First-principles data

| compound | symmetry | theory | mean atomic volume [Å³ per atom] |
|---|---|---|---|
| ordered CdSn$_{0.5}$Ge$_{0.5}$As$_2$ | I$\bar{4}$2m | DFT (PBEsol) | 26.5 |
| Ag1 C4 N4 Ni1 | Cmcm | r²SCAN+D3(BJ) | 16.0 |